First-principles data

1. N_O near the Al$_{2}$O$_{3}$/Al$_{0.25}$Ga$_{0.75}$N(0001) interface, 4.7 Å inside the a-Al$_{2}$O$_{3}$ layer, measured from interface 1 with the Ga-face (0001) of Al$_{0.25}$Ga$_{0.75}$N, site bonded to 3 Al atoms: TASK (remark: one site in one model; shallow levels aren't counted; includes a wider rearrangement of the stack) stable charge with the Fermi level at the VBM of Al0.25Ga0.75N 2 e, stable charge with the Fermi level at the CBM of Al0.25Ga0.75N -1 e
2. O vacancy near the interface of a SiO$_{2}$ layer on the polar faces of Al$_{0.25}$Ga$_{0.75}$N, 5.8 Å inside the a-SiO$_{2}$ layer, measured from interface 2 with the N-face (000$\bar{1}$) of Al$_{0.25}$Ga$_{0.75}$N, site bonded to 2 Si atoms: DFT-HSE06 (remark: one site in one model; shallow levels aren't counted; a nearby site is lower; a lower state of another sort isn't counted) stable charge with the Fermi level at the VBM of Al0.25Ga0.75N 2 e, stable charge with the Fermi level at the CBM of Al0.25Ga0.75N 0.00 e
3. an N dangling bond (backed by two Ga and one Al) with Se in place of the N near the interface of Si3N4 on the polar faces of Al0.25Ga0.75N, 1.1 Å into the Al0.25Ga0.75N from interface 2, the N face, (000-1), of Al0.25Ga0.75N against Si3N4: HISS (remark: one site in one model; shallow levels aren't counted; includes a wider rearrangement of the stack; the carrier is trapped on other atoms nearby) stable charge with the Fermi level at the VBM of Al0.25Ga0.75N 0.00 e, stable charge with the Fermi level at the CBM of Al0.25Ga0.75N -2 e